crystal, space group, system, method, result
tetragonal BaCu2O2, "I4_1/amd, No. 141", "Va_Cu⁰ defect, Cu-rich limit", r2SCAN meta-GGA, defect formation energy without geometry optimisation 1.65 eV
triclinic LiH2C5O4, "P-1, No. 2", "Va_H⁰ defect, Wyckoff position 2i (0.35, 0.44, 0.33), H-rich limit", r2SCAN meta-GGA, defect formation energy without geometry optimisation 2.68 eV; total magnetic moment change ΔM 1 Bohr magnetons
orthorhombic CaFeO3, "Pnma, No. 62", "Va_Fe⁰ defect, Fe-rich limit", r²SCAN+U, defect formation energy without geometry optimisation 8.54 eV; total magnetic moment change ΔM -6 Bohr magnetons
cubic BaPdSi, "P2_13, No. 198", "Va_Pd⁰ defect, Pd-rich limit", r2SCAN meta-GGA, defect formation energy without geometry optimisation 2.76 eV; total magnetic moment change ΔM 0.0 Bohr magnetons
orthorhombic GaSr2Te5Y, "Cmc2_1, No. 36", "Va_Te⁰ defect, under Te-rich growth conditions, 4a site at x = 0, y = 0.5, z = 0.92", r²SCAN+rVV10, defect formation energy without geometry optimisation 2.70 eV; total magnetic moment change ΔM 0.0 Bohr magnetons
1T-Se2Zr, -, "Va_Se⁰ defect, Se-rich limit", r²SCAN+rVV10, defect formation energy without geometry optimisation 3.99 eV; total magnetic moment change ΔM 0.0 Bohr magnetons
layered perovskite O4RuSr2, "I4/mmm, No. 139", "Va_Ru⁰ defect, Ru-rich limit", r2SCAN meta-GGA, defect formation energy without geometry optimisation 5.33 eV; total magnetic moment change ΔM 2 Bohr magnetons
Gd6MoO12, R-3, "neutral O vacancy, site 18f at 0.04 0.18 0.89, O-rich", r2SCAN meta-GGA, defect formation energy without geometry optimisation 5.72 eV; total magnetic moment change ΔM 2 Bohr magnetons